First-principles data

compound & space group & system & functional & E_vac − EF [eV] \\
\hline
Heusler ScPd2Al & Fm-3m & (111) surface, ending in Sc over Pd & r2SCAN & 2.68 \\